DFT results

- hexagonal Rh1 Ru3 in P6_3/mmc, platinum substituting for ruthenium, 1 in every 18 substituted: r2SCAN substitution energy E_sub 0.12 eV
- rhombohedral Al2 Bi2 O7 Sr1 in R32, silicon substituting for bismuth, 1 in every 8 substituted: optB88-vdW (remark: doubtful: it includes the strain energy of another functional's geometry) substitution energy E_sub -2.60 eV
- orthorhombic Ba2 Bi2 Zn1 in Cmc2_1, tellurium substituting for bismuth (8-fold site), 1 in every 12 substituted: r2SCAN (remark: doubtful) substitution energy E_sub -1.31 eV
- tetragonal Nb1 Sc2 Si2 in P4/mbm, zirconium substituting for niobium, 1 in every 6 substituted: LDA (remark: doubtful: it includes the strain energy of another functional's geometry) substitution energy E_sub -0.16 eV
- trigonal N2 Sb1 U2 in P-3m1, sulfur substituting for antimony, 1 in every 6 substituted: MACE-MPA-0 (machine-learned potential) substitution energy E_sub -1.78 eV
- monoclinic As2 Nb1 in C2/m, molybdenum substituting for niobium, 1 in every 16 substituted: r²SCAN+rVV10 (remark: doubtful) substitution energy E_sub 1.11 eV
- orthorhombic Ca2 Cu1 Ge3 Ir4 in C222, silicon substituting for germanium (4-fold site), 1 in every 9 substituted: PBEsol substitution energy E_sub -0.56 eV
- Fe2Si in P-3m1, Cu substituting for Fe (next to 3 Fe and 5 Si), 1 in 24: HSE06 (remark: doubtful: it includes the strain energy of another functional's geometry) substitution energy E_sub -0.26 eV
- stannite-type Cu2ZnGeTe4, cobalt substituting for germanium, 1 in every 4 substituted: SOGGA (remark: doubtful) substitution energy E_sub 0.83 eV
- L12 Pt3In in Pm-3m, titanium substituting for indium, 1 in every 8 substituted: HSE06 (remark: doubtful) substitution energy E_sub -2.42 eV
- Pb7S5Se2 in C2/m, Sn substituting for Pb (site 4 of 4), 1 in 21: vdW-DF-cx (remark: doubtful: it includes the strain energy of another functional's geometry) substitution energy E_sub 0.29 eV
- rhombohedral As2 Ga1 In3 P2 in R3m, antimony substituting for arsenic (site 3 of 4), 1 in every 12 substituted: PET-OMat-S (machine-learned potential) substitution energy E_sub 0.62 eV
- Mn1 Ni1 S4, phosphorus substituting for sulfur (next to 1 Mn and 2 Ni) in a sheet, 1 in every 24 substituted: PBEsol substitution energy E_sub 0.83 eV
- TaPtCuZn in F-43m, Mn substituting for Pt, 1 in 8: BEEF-vdW (remark: doubtful: it includes the strain energy of another functional's geometry) substitution energy E_sub 1.66 eV
- rhombohedral As3 Cd4 Na1 in R-3m, bismuth substituting for cadmium (4-fold site), 1 in every 16 substituted: r2SCAN substitution energy E_sub 1.47 eV
- wurtzite ZnS in P63mc, V substituting for Zn, 1 in 24: SOGGA (remark: doubtful: it includes the strain energy of another functional's geometry) substitution energy E_sub 1.66 eV
- tetragonal Ba2 Bi5 Ga1 in I4mm, lead substituting for bismuth (12-fold site), 1 in every 20 substituted: TM (remark: doubtful: it includes the strain energy of another functional's geometry) substitution energy E_sub 0.07 eV
- rhombohedral Ir1 O6 Sr4 in R-3c, selenium substituting for oxygen, 1 in every 24 substituted: HSE06 (remark: doubtful: it includes the strain energy of another functional's geometry) substitution energy E_sub 2.95 eV
- orthorhombic In1 S1 in Pnnm, aluminum substituting for sulfur, 1 in every 16 substituted: PBEsol substitution energy E_sub 2.71 eV
- monoclinic Ga1 S2 Sb1 Te1 in Cc, bismuth substituting for tellurium, 1 in every 6 substituted: r2SCAN (remark: doubtful: it includes the strain energy of another functional's geometry) substitution energy E_sub 0.84 eV
- orthorhombic Mg1 O6 W2 in Pmn2_1, lithium substituting for magnesium, 1 in every 4 substituted: HSE06 substitution energy E_sub -0.46 eV
- AgInTe2 in I-42d, S substituting for Te, 1 in 16: LDA (remark: doubtful: it includes the strain energy of another functional's geometry) substitution energy E_sub -0.68 eV
- Sr2PdNi3Ge4 in C222, Ga substituting for Ge (site 1 of 3), 1 in 12: PBEsol substitution energy E_sub 0.14 eV
- monoclinic Ac1 Na2 Sb1 Te4 in P2/m, phosphorus substituting for tellurium (next to 2 Ac, 3 Na and 1 Sb), 1 in every 16 substituted: PBEsol substitution energy E_sub 1.75 eV